Formula, Space group, Case, Theory, Remark, Result
ordered Hf0.2Zr0.2Ti0.6N, "I4mm, no. 107", "C atom occupying a N lattice site (CN) (next to 1 Hf, 4 Ti and 1 Zr), dopant: C, 10%", BEEF-vdW, -, density of states within about 0.4 eV of the Fermi level 0.409 states/eV per atom
TaMoRuCo2Rh3, Pm, -, DFT-HSE06, -, calculated band gap 0.00 eV
Sr2Zn5Ge3, "Cmm2, no. 35", "Al atom occupying a Zn lattice site (AlZn) (next to 1 Ge and 4 Zn), 1/15 substitution", DFT-r2SCAN, -, lattice constant a 6.083 Å; lattice constant b 6.092 Å; lattice constant c 10.82 Å; mean distance from the doped site to its 5 nearest neighbours 2.595 Å; change in volume per atom 0.533 %
In4SbSe3, "I4/mmm, no. 139", "(100) surface plane, d_slab = 14.7 Å", DFT-HSE06, -, density of states within about 0.2 eV of the Fermi level 0.310 states/eV per atom
Si7CGe6, "R3, no. 146", "neutral F interstitial defect (F_i), supercell of 28 atoms", SCAN, doubtful, calculated widest gap near the Fermi level 0.663 eV
Ba2ZrSnO6, "I4/mmm, no. 139", "H atom occupying an O lattice site (HO), 1/18 substitution", SevenNet-0 (machine-learned potential), -, substitution energy 4.17 eV
BaIn2S2Se2, Cccm, "N substituting for S, 1 in 8", DFT-r2SCAN, -, substitution energy 3.90 eV
ordered In0.4Al0.6P0.2As0.8, "P1, no. 1", "neutral P antisite on the In site (PIn) (next to 4 As), supercell of 30 atoms", DFT-PBEsol, -, mean outward shift of the defect site's first shell of neighbours -0.088 Å; largest shift of a host atom 0.145 Å
Zr3Ir, "I-42m, no. 121", -, DFT-r2SCAN, -, density of states within about 0.4 eV of the Fermi level 1.090 states/eV per atom
ordered In0.2Ga0.8As, "Cm, no. 8", "(010) surface plane, d_slab = 8.1 Å", r2SCAN+D3(BJ), doubtful: it includes the strain energy of another functional's geometry, surface energy 0.79 J/m²
In2GaAl2B3P8, "P222, no. 16", -, MACE-MPA-0 (machine-learned potential), -, volume 18.3 Å³ per atom
Al3SbAs2, "Cmcm, no. 63", -, MACE-MPA-0 (machine-learned potential), -, volume 20.0 Å³ per atom
MnZnSnSe4, "Imma, no. 74", "Cu atom occupying a Zn lattice site (CuZn), 1/4 substitution", DFT-HSE06, -, net spin moment of the cell 18.5 μB; largest spin moment on one atom 4.493 μB
Co3Cu2Al2, "R3m, no. 160", -, MACE-MPA-0 (machine-learned potential), -, volume 12.5 Å³ per atom
Sr2Bi2O2S3, "C2/m, no. 12", "(010) surface plane, d_slab = 7.9 Å", DFT-HSE06, -, mean distance to the nearest neighbour 2.296 Å; distance between the film's outermost nuclei 6.587 Å; shortest distance between two atoms 2.030 Å
CaCuAl, I4/mmm, "neutral Ca vacancy, 30-atom cell", r2SCAN+rVV10, -, density of states within about 0.4 eV of the Fermi level 0.394 states/eV per atom
Sr5Ag2Zn, Fmmm, -, DFT-HSE06, -, density of states within about 0.4 eV of the Fermi level 0.658 states/eV per atom
Sc4PdIn3, "P4/mmm, no. 123", "W atom occupying a Sc lattice site (WSc) (12-fold site), dopant: W, 25%", WC, -, density of states within about 0.4 eV of the Fermi level 0.997 states/eV per atom
nickel diphosphide, "Pnnm, no. 58", "Co atom occupying a Ni lattice site (CoNi), 1/8 substitution", DFT-PBEsol, -, substitution energy -0.54 eV
BaRhSbO6, "P312, no. 149", "Pt atom occupying a Rh lattice site (PtRh), 1/6 substitution", SOGGA, -, calculated gap between filled and empty levels 0.000 eV
VRh2, -, "(100) film, ~10 Å thick", OFR2, -, density of states within about 0.2 eV of the Fermi level 1.028 states/eV per atom
Ti2Pt3Zn2, "R-3m, no. 166", -, optB88-vdW, doubtful: it includes the strain energy of another functional's geometry, formation energy -0.71 eV per atom
In3GaAs2Sb2, C2, "Pb substituting for In (site 2 of 2), 1 in 12", DFT-r2SCAN, -, lattice constant a 13.84 Å; lattice constant b 6.270 Å; lattice constant c 6.267 Å; mean distance from the doped site to its 4 nearest neighbours 2.885 Å; change in volume per atom 1.403 %
LaFe2Si, "R3m, no. 160", "(11-20) surface plane, d_slab = 3.9 Å", DFT-PBEsol, -, mean distance to the nearest neighbour 2.422 Å; distance between the film's outermost nuclei 2.298 Å; shortest distance between two atoms 2.200 Å
beta-PdCu, -, "Ga atom occupying a Cu lattice site (GaCu), dopant: Ga, 12.5%", DFT-r2SCAN, -, lattice constant a 2.986 Å; mean distance from the doped site to its 8 nearest neighbours 2.574 Å; change in volume per atom 0.592 %
Zr3O, "R-3c, no. 167", "Pd atom occupying a Zr lattice site (PdZr), 1/24 substitution", DFT-HSE06, -, density of states within about 0.4 eV of the Fermi level 0.424 states/eV per atom
Ca4Ag3Bi, "R-3m, no. 166", -, DFT-PBEsol, -, elastic constant C33 55.18 GPa; elastic constant C44 18.49 GPa; Poisson's ratio (Hill average) 0.303; longitudinal speed of sound in a polycrystal 3.398 km/s; transverse speed of sound in a polycrystal 1.807 km/s; elastic Debye temperature 204.2 K
ordered Ga0.5Al0.5P0.5As0.5, "Cm, no. 8", -, DFT-PBEsol, doubtful, mean electronic relative permittivity 10.40; long-wavelength refractive index (mean over directions) 3.224
ScHf5N6, C2/m, "C substituting for N (site 1 of 2), 1 in 18", DFT-PBEsol, -, density of states within about 0.4 eV of the Fermi level 0.276 states/eV per atom
Hf6MnZn5, "Immm, no. 71", -, DFT-HSE06, doubtful: it includes the strain energy of another functional's geometry, formation energy -0.08 eV per atom
HfZrO, "P21/c, no. 14", "Ti atom occupying a Zr lattice site (TiZr), 1/8 substitution", HSEsol, -, density of states within about 0.4 eV of the Fermi level 0.254 states/eV per atom
AuAlS2, "C2/c, no. 15", -, PET-MAD-S 1.6 (machine-learned potential), -, volume 19.0 Å³ per atom